Computed values

r2SCAN run on zinc solute at the Σ11[1-10](113) symmetrical tilt grain boundary in face-centered cubic rhodium, most stable solute configuration, Γ = 1/0.84 atoms/nm² finished: shortest Zn-Rh distance from the solute = 2.52 angstrom, net atomic charge of the Zn solute (Bader) = 0.50 e, site volume of the Zn solute from Voronoi tessellation = 14.1 Å3
LAK on r2SCAN geometries run on amorphous phase of InGaZnO4 (270 K/ps quench), In atom (with a share of the trapped electrons; neighbours O at 2.17, 2.24, 2.26, 2.26 and 2.49 Å; nearest metal In at 2.95 Å; 4.81 Å from the defect) at an O vacancy holding one H (charge -1; as H on metal; the missing O was bonded to 2 In and 1 Ga; nearest metals Ga at 1.6 Å, In at 2.1 Å, In at 2.7 Å, Ga at 3.5 Å and Ga at 3.6 Å) (remark: such values missed their lab check, which had only other elements; a learned potential made the glass; it may ionize in a larger cell; metals trap two of the electrons, and in HSE06 such forms are almost never as stable as charge +1) finished: ¹¹⁵In NMR quadrupolar coupling parameter C_Q = 97 MHz, η (EFG) = 0.48
r2SCAN molecular dynamics run on pristine platinum (111) surface, one impact of a neutral 14.3 eV Xe atom, projectile launched 45° from the normal, aimed to miss one top-layer platinum atom by 1.53 Å and another by 1.54 Å, 0 K substrate, depths taken from the highest host atom, negative above it (remark: one trajectory, not a mean) finished: depth z of the projectile 86.7 fs into the simulation = -1.77 angstrom, depth z of the projectile 90.3 fs into the simulation = -1.72 angstrom, depth z of the projectile 128.8 fs into the simulation = -1.83 angstrom, depth z of the projectile 184.9 fs into the simulation = -2.82 angstrom, depth z of the projectile 239.8 fs into the simulation = -3.90 angstrom, depth z of the projectile 276.5 fs into the simulation = -4.62 angstrom
CCSD(T)//PBE0-D3(BJ) run on gas-phase reaction SbH2Et → SbH + C2H6 (remark: not checked against measurements; the products need a change of spin) finished: one-step activation enthalpy at 298 K = 177.5 kJ/mol
HSE06 on r2SCAN geometries run on a-InGaZnO (In:Ga:Zn = 1:3:6), 7 In atoms, melt-quench model no. 2, without defects (remark: such values missed their lab check, which had only other elements; a learned potential made the glass) finished: mean absolute ¹¹⁵In quadrupolar coupling constant C_Q over all sites = 198 MHz, site-averaged magnitude of the ¹¹⁵In NMR quadrupolar coupling C_Q (3 sites with 5 O in the first coordination shell) = 202 MHz, site-averaged magnitude of the ¹¹⁵In NMR quadrupolar coupling C_Q (4 sites with 6 O in the first coordination shell) = 195 MHz
HSE06 on r2SCAN geometries run on a-InGaZnO (In:Ga:Zn = 4:2:3), In atom (bonded to 5 O; to 6 O without the defect; 2.16 Å from the defect) at an O vacancy holding one H (charge -1; as H on metal; the missing O was bonded to 3 In and 1 Zn; nearest metals In at 1.9 Å, In at 2.2 Å, In at 2.2 Å, In at 2.4 Å and Zn at 2.9 Å) (remark: such values missed their lab check, which had only other elements; a learned potential made the glass; it may ionize in a larger cell; metals trap two of the electrons, and in HSE06 such forms are almost never as stable as charge +1) finished: ¹¹⁵In NMR quadrupolar coupling parameter C_Q = -367 MHz
r2SCAN on r2SCAN+rVV10 geometries run on bare NiSi(010), in the setting Pnma, whose b is the shortest axis, reacted RuO4 (split into O3Ru (on Ni and Si) and O (on Si)), coverage 0.89 per nm² (remark: the thin slab distorts; the surface is metastable, as it has a lower form; other products may be lower) finished: Φ (with adsorbate) = 5.41 eV
LDA run on zirconium-doped wurtzite AlN (12.5% of the cation sites) with 4.17% compensating cation vacancies, fully relaxed, single Al40Zr6N48 SQS (remark: the same calculation in r2SCAN+rVV10 missed its lab check) finished: electromechanical coupling factor kt² = 16.7 %
transition-state theory on rev-vdW-DF2//r2SCAN+rVV10 run on clean (110) surface of tungsten, MoO2Cl2 adsorbed on a full inhibitor layer of acetic acid (bound by AcOH → C2H3O2* + ½ H2; 7.4 per nm²), less one molecule per cell,, 1.48 nm² periodic slab, gas held at 10 Pa (remark: not checked against measurements; the inhibitors move aside, over an unknown barrier; with estimated vibrations) finished: lg θ_eq for molecular adsorption at 400 °C, with no reactions considered = -7.7
RPBE on rescaled PBEsol geometries run on ruthenium (space group No. 194), atomic C_ads on the (0001) face, unreconstructed vicinal (01-19) surface with alternating A and B steps, mean terrace width 10.5 Å, C in an hcp site at the close-packed B step (triangular microfacet), bound to 1 step-edge and 2 terrace Ru atoms, one C per 8.1 Å of step length (remark: not checked against measurements) finished: energy relative to the most stable terrace site = 0.25 eV
r2SCAN+rVV10 run on isolated In atom on substrate-free 1T-HfS2 single layer with a cross-layer S vacancy pair on nearest-neighbour top and bottom sites, transition state for permeation through the layer finished: out-of-plane distance from the centre plane of the sheet = 0.00 angstrom, Bader charge on the In atom = -0.32 e, minimum In–Hf distance = 2.67 angstrom, energy penalty for distorting the sheet = 1.77 eV
r2SCAN with a full core hole run on a-InGaZnO (In:Ga:Zn = 5:1:3), O atom (neighbours In at 2.11 Å (which has 6 O), In at 2.12 Å (6 O), In at 2.21 Å (6 O)), pristine, quenched model 1, 1 eV broadening, energies calibrated against the measured ZnO peak (remark: such values missed their lab check; a learned potential made the glass) finished: O K-edge absorption onset at a cross section of 0.25 Mb = 531.06 eV, center of gravity of the O K-edge absorption from 528 to 548 eV = 538.55 eV, energy of the 1st of 4 peaks in the oxygen K-edge X-ray absorption spectrum = 532.7 eV, E_peak (O K-edge XAS, 2nd of 4 peaks) = 539.5 eV, energy of the 3rd of 4 peaks in the O K-edge XAS spectrum = 544.3 eV, energy position of peak 4 of 4 in the O K-edge X-ray absorption near-edge structure = 547.4 eV
r2SCAN on PBEsol geometries run on NiAl (space group Pm-3m), randomly placed interstitial N atoms, 6.1 per 100 lattice sites finished: density of states at the Fermi level = 0.36 states/(eV atom)
r2SCAN+rVV10 run on AlCl3 adsorbed on the bare W2N(001) surface (tetragonal, β-Mo2N structure), adsorbed without dissociation, 0.68/nm² (remark: the surface is metastable, as it has a lower form; at best metastable, as a reacted form is lower in r2SCAN+rVV10) finished: shortest bond from adsorbate Al to surface W = 2.69 angstrom, shortest bond from adsorbate Cl to surface W = 2.48 angstrom, maximum change in Al–Cl bond length upon adsorption = 0.317 angstrom
r2SCAN+rVV10 run on OH-terminated SiO2(101) (α-cristobalite, single silanols, 4.9 OH nm⁻²), etch step (*O)3GeF + HCl(g) → (*O)2GeClF + *OH (HCl breaking the Ge-O back bond; Ge in place of the reacting Si atom), 1.63 nm² surface cell (remark: charges from the smooth valence density) finished: net Bader charge on the atoms originating from the gas at the transition state = -0.01 e, combined Bader charge of the atoms originally in the gas phase, with the products still adsorbed = 0.19 e
r2SCAN run on amorphous Ga-Zn-O with Ga:Zn = 5:1, Ga atom (bonded to 5 O; 2.50 Å from the defect) at interstitial H (charge -1; as a hydroxyl; nearest metals Ga at 2.5 Å, Ga at 2.6 Å, Ga at 2.6 Å, Ga at 2.7 Å and Ga at 2.8 Å) (remark: such values missed their lab check; a learned potential made the glass; metals trap two of the electrons, and in HSE06 such forms are almost never as stable as charge +1) finished: NQCC C_Q for Ga-71 = 12.8 MHz, η (EFG) = 0.19
B2GP-PLYP-D3(BJ)//ωB97X-D3(BJ) run on gas-phase ion-pair formation e⁻ + Si(O)HMe → SiHMe⁺ + O⁻ + e⁻ (remark: not checked against measurements) finished: thermochemical onset at 0 K = 13.31 eV
r2SCAN-D4//ωB97X-D3(BJ) run on gas-phase dissociative electron attachment e⁻ + SnCl3(NMe2) → SnCl2(NMe2) + Cl⁻ (remark: not checked against measurements) finished: thermochemical onset at 0 K = -0.48 eV
r2SCAN run on silicon (space group No. 227), (210) surface, 18.2 Å slab, with a stepped cut in a cell of 6.66 × 10.18 Å at 103°, for the Si atom 0.85 Å below the outermost atom finished: partial charge from Bader analysis = -0.12 e, nearest-neighbour Si-Si distance = 2.34 angstrom
rev-vdW-DF2//r2SCAN+rVV10 run on bare Cu(111), bis(ethylcyclopentadienyl)ruthenium adsorbed on a full inhibitor layer of butylphosphonic acid (bound by BuPO3H2 → PC4H10O3* + ½ H2; 5.4 per nm²), 1.48 nm² cell (remark: not checked against measurements) finished: adsorption energy for molecular (undissociated) adsorption, negative if favorable = -0.52 eV
r2SCAN-D4//PBE0-D3(BJ) run on gas-phase reaction Ir(thd)(cod) + H2 → IrH(cod) + Hthd, cod: 1,5-cyclooctadiene, thd: 2,2,6,6-tetramethyl-3,5-heptanedionato (remark: not checked against measurements) finished: ΔrH(298 K) = 194.2 kJ/mol
optB88-vdW//rev-vdW-DF2 run on HiPr-amd adsorbed on Si-terminated CoSi2(111), HiPr-amd: N,N'-diisopropylacetamidine (remark: the same calculation in rev-vdW-DF2 missed its lab check) finished: adsorption energy (negative values indicate binding) = -1.67 eV, formation energy taking CH4(g), NH3(g) and H2(g) as reference states = 4.96 eV
ωB97X-D3(BJ) run on gaseous InMe(NiPr2), name: (diisopropylamido)(methyl)indium finished: stockholder (Hirshfeld) charge on In = 0.37 e, total Hirshfeld charge of the methyl group = -0.16 e, Hirshfeld charge on the diisopropylamido ligand = -0.20 e, Hirshfeld ρ_s(In) = 0.67, Hirshfeld spin population ρ_s(CH₃) = 0.19, Hirshfeld spin population on the diisopropylamido ligand = 0.14
r2SCAN+rVV10 run on shorted metal-ferroelectric-metal structure of Pca2_1 Hf0.5Zr0.5O2(001) with W(110) as top and bottom electrodes, 8 cation planes thick, ordered alloy, bcc W strained to fit the film, abrupt single-domain model, polarization counted from cubic fluorite, with 1 O added for each outermost cation at its top interface, polarized toward the top interface, at the interface that the polarization points toward (remark: not checked against measurements) finished: areal density of Hf(film)–W(electrode) contacts = 13.9 per nm², smallest interatomic separation between film-side Hf and electrode-side W = 3.02 angstrom, average Hf(film)–W(electrode) contact distance = 3.43 angstrom